Within r2SCAN, SnCd₂Cs₄Si (Amm2) is found to have a wavenumber of the lowest-lying optical phonon at the Brillouin zone centre (negative if imaginary) of 30.53 cm^-1.
Within r2SCAN, HgMgS₂ (R3̄m) (at p = 2 GPa) is found to have a wavenumber of the lowest-lying optical phonon at the Brillouin zone centre (negative if imaginary) of 80.42 cm^-1.
CdSiCl₆ (R3̄) was studied in PBEsol, where its wavenumber of the lowest-lying optical phonon at the Brillouin zone centre (negative if imaginary) equals 68.35 cm^-1, its average electronic part of the relative permittivity equals 4.112, its static refractive index n(0) averaged over directions equals 2.028 and its linear birefringence (e-ray index minus o-ray index) equals 0.061.
InAlO₂ (I4mm) (uniaxially strained by +2% along [110], zero transverse strain) was studied in r2SCAN+D4, where its wavenumber of the lowest-lying optical phonon at the Brillouin zone centre (negative if imaginary) equals 202.7 cm^-1, its average electronic part of the relative permittivity equals 4.446 and its static refractive index n(0) averaged over directions equals 2.108.
Within PBEsol, Sc₂GeTe (R3̄m) is found to have a wavenumber of the lowest-lying optical phonon at the Brillouin zone centre (negative if imaginary) of 127.1 cm^-1, a basal-plane ρe-ph at 300 K of 19.12 micro-ohm cm, a c-axis ρe-ph at 300 K of 20.53 micro-ohm cm, a λ of 0.123 and an electronic mean free path ℓ at 300 K of 20.58 nm.
Zn₂PdMg (I4/mmm) was studied in PBEsol, where its wavenumber of the lowest-lying optical phonon at the Brillouin zone centre (negative if imaginary) equals 121.5 cm^-1, its basal-plane ρe-ph at 300 K equals 6.076 micro-ohm cm, its c-axis ρe-ph at 300 K equals 10.49 micro-ohm cm, its λ equals 0.254 and its electronic mean free path ℓ at 300 K equals 18.28 nm.
Within HSE12s, CaNiAuSi2 (I-4m2) is found to have a wavenumber of the lowest-lying optical phonon at the Brillouin zone centre (negative if imaginary) of 87.89 cm^-1.
Hf₂SSe₃ (P1̄) was studied in r2SCAN+rVV10, where its wavenumber of the lowest-lying optical phonon at the Brillouin zone centre (negative if imaginary) equals 53.93 cm^-1.
Within r2SCAN, In₃Cd₃P₃Se₂S (Cm) (at p = 0.5 GPa) is found to have a wavenumber of the lowest-lying optical phonon at the Brillouin zone centre (negative if imaginary) of 43.73 cm^-1.
Within PBE0, AgAlSe2 (P3m1) is found to have a wavenumber of the lowest-lying optical phonon at the Brillouin zone centre (negative if imaginary) of 39.61 cm^-1.
ZnAg₂SiO₄ (I4̄) was studied in SevenNet-l3i5 (machine-learned potential), where its wavenumber of the lowest-lying optical phonon at the Brillouin zone centre (negative if imaginary) equals 42.68 cm^-1.
barium indate (Ba₂In₂O₅) (C2/m) was studied in r2SCAN, where its wavenumber of the lowest-lying optical phonon at the Brillouin zone centre (negative if imaginary) equals 83.87 cm^-1, its lattice thermal conductivity (κxx + κyy + κzz)/3 at 300 K equals 2.984 W/(m K) and its isotopically pure lattice thermal conductivity κ_pure at 300 K, averaged over x, y and z equals 2.987 W/(m K).
GaB₃P₃Sb (Cm) was studied in r2SCAN, where its wavenumber of the lowest-lying optical phonon at the Brillouin zone centre (negative if imaginary) equals 99.66 cm^-1.
Within PBEsol, GeSi₅ (P3m1) (at p = 0.5 GPa) is found to have a wavenumber of the lowest-lying optical phonon at the Brillouin zone centre (negative if imaginary) of 83.22 cm^-1, a lattice thermal conductivity (κxx + κyy + κzz)/3 at 300 K of 59.62 W/(m K), a lattice thermal conductivity κ⊥ (normal to c) at 300 K of 66.32 W/(m K), a c-axis component of the lattice thermal conductivity tensor at 300 K of 46.21 W/(m K) and an isotopically pure lattice thermal conductivity κ_pure at 300 K, averaged over x, y and z of 66.17 W/(m K).
Within PET-OMAD-S+D3(BJ) (machine-learned potential), SiCl₃ (R3̄) (at p = 6 GPa) is found to have a wavenumber of the lowest-lying optical phonon at the Brillouin zone centre (negative if imaginary) of 66.32 cm^-1.
AuTlI₂ (C2/m) (+1% strain applied along the [001] axis) was studied in r2SCAN, where its wavenumber of the lowest-lying optical phonon at the Brillouin zone centre (negative if imaginary) equals 26.95 cm^-1, its average electronic part of the relative permittivity equals 5.058 and its static refractive index n(0) averaged over directions equals 2.249.
Within PBEsol, TiNbSi₂ (Amm2) is found to have a wavenumber of the lowest-lying optical phonon at the Brillouin zone centre (negative if imaginary) of 180.6 cm^-1, a λ of 0.420 and an electronic mean free path ℓ at 300 K of 5.318 nm.
Within LDA, VRb₃Se₄ (I4̄3m) is found to have a wavenumber of the lowest-lying optical phonon at the Brillouin zone centre (negative if imaginary) of 45.14 cm^-1.
Within r2SCAN, Al₂YGe₂ (P3̄m1) is found to have a wavenumber of the lowest-lying optical phonon at the Brillouin zone centre (negative if imaginary) of 112.5 cm^-1.
Within PBEsol, Al₂NP (P4̄m2) is found to have a wavenumber of the lowest-lying optical phonon at the Brillouin zone centre (negative if imaginary) of 109.5 cm^-1, an average electronic part of the relative permittivity of 7.637 and a static refractive index n(0) averaged over directions of 2.764.
Within PET-MAD-S 1.6 (machine-learned potential), LiLaTe2 (R-3m) is found to have a wavenumber of the lowest-lying optical phonon at the Brillouin zone centre (negative if imaginary) of 88.19 cm^-1.
Within r2SCAN, Cu3Au-type CdPt₃ (-0.8% equibiaxial strain in (001)) is found to have a wavenumber of the lowest-lying optical phonon at the Brillouin zone centre (negative if imaginary) of 110.6 cm^-1.
lithium indium telluride (LiInTe₂) (P3̄m1) (+1.5% strain applied along the [112̄0] axis) was studied in PBEsol, where its wavenumber of the lowest-lying optical phonon at the Brillouin zone centre (negative if imaginary) equals 85.91 cm^-1.
Within PBEsol, RuTi₅ (Cmmm) is found to have a wavenumber of the lowest-lying optical phonon at the Brillouin zone centre (negative if imaginary) of 117.8 cm^-1.